Q: What does r²SCAN+D3(BJ)-ATM give for P substituting for Te (site 2 of 4) in HfTiSe2Te2 [P3m1] (1 in 12)?
A: The substitution energy E$_{sub}$ is 0.96 eV.

Task: estimate the SevenNet-0 (machine-learned potential) result for lanthanum replacing barium (La$_{\mathrm{Ba}}$) in double perovskite Ba$_{2}$LuTaO$_{6}$ (substitution level 1/8).
Answer: substitution energy E$_{sub}$ -0.16 eV

Q: What does PET-OMat-S (machine-learned potential) give for In substituting for Mg (site 4 of 4) in Mg2SeTe [Cm] (1 in 16)?
A: The substitution energy E$_{sub}$ is 1.99 eV.

Task: estimate the DFT (r2SCAN) result for selenium replacing tellurium (Se$_{\mathrm{Te}}$) (next to 3 Ag and 3 Sb) in Ag$_{4}$GeSb$_{3}$Te$_{8}$ [R$\bar{3}$m] (substitution level 1/16).
Answer: substitution energy E$_{sub}$ -0.18 eV

Q: What does PET-OMat-S (machine-learned potential) give for antimony replacing silver (Sb$_{\mathrm{Ag}}$) (site 1 of 2) in Ag$_{3}$PSe$_{4}$ [Pmn2$_{1}$] (substitution level 1/12)?
A: The substitution energy E$_{sub}$ is 0.45 eV.

Q: What does optPBE-vdW give for ruthenium replacing iron (Ru$_{\mathrm{Fe}}$) in FePd$_{6}$In [P4/mmm] (substitution level 1/4) (remark: doubtful: it includes the strain energy of another functional's geometry)?
A: The substitution energy E$_{sub}$ is 0.93 eV.

Q: What does r²SCAN+rVV10 give for Rh substituting for Ga in zinc-blende GaN [F-43m] (1 in 16)?
A: The substitution energy E$_{sub}$ is 4.96 eV.

Task: estimate the PET-OMat-S (machine-learned potential) result for tin replacing aluminum (Sn$_{\mathrm{Al}}$) in Zr$_{5}$AlPb$_{2}$ [C2/c] (substitution level 1/4).
Answer: substitution energy E$_{sub}$ -0.25 eV

Q: What does hybrid DFT (HSE06) give for silver replacing potassium (Ag$_{\mathrm{K}}$) in Rb$_{2}$KRhF$_{6}$ [Fm$\bar{3}$m] (substitution level 1/4)?
A: The substitution energy E$_{sub}$ is 3.63 eV.

Task: estimate the DFT (r2SCAN) result for Ga substituting for Zn (site 1 of 2) in Zn2In2S5 [R3m] (1 in 8) (remark: doubtful: it includes the strain energy of another functional's geometry).
Answer: substitution energy E$_{sub}$ 1.52 eV

Task: estimate the DFT (r2SCAN) result for phosphorus replacing nitrogen (P$_{\mathrm{N}}$) in Ti$_{3}$Zn$_{3}$N [Fd$\bar{3}$m] (substitution level 1/4).
Answer: substitution energy E$_{sub}$ 2.02 eV

Task: estimate the vdW-DF-cx result for oxygen replacing sulfur (O$_{\mathrm{S}}$) in Ca$_{2}$SCl$_{2}$ [R$\bar{3}$m] (substitution level 1/7).
Answer: substitution energy E$_{sub}$ -0.58 eV